Computed values

GFN1-xTB (tight binding) gives Ag1 Rh7 (No. 225) a B<sub>0</sub> of 181 GPa. optB88-vdW gives In1 Sb2 Sn1 (No. 123) ((001)-plane biaxial strain: -2%) (remark: doubtful) an energy relative to the unstrained structure of 9.517 meV/atom.